Simulation summary

Formula & Symmetry & System & Method & Remark & Result \\
\hline
Ca3Au4 & R-3 & Ag substituting for Au (site 1 of 3), 1 in 16 & r2SCAN+SOC & - & D(E) averaged from about 0.4 eV below to about 0.4 eV above E_F 0.426 states/eV per atom \\
Sn3GeO5 & P21, monoclinic & neutral oxygen vacancy (V_O) (site 4 of 5), supercell size: 36 atoms, reference: pure elements & vdW-DF2 & doubtful: it includes the strain energy of another functional's geometry & energy of formation 3.15 eV \\
Pd7SnP2 & Fmmm & - & PET-OMat-S (machine-learned potential) & - & formation energy from the elements -0.52 eV atom⁻¹ \\
Ta3Rh & Pm-3n & - & PET-OMat-S (machine-learned potential) & - & atomic volume 17.2 Å^3/atom \\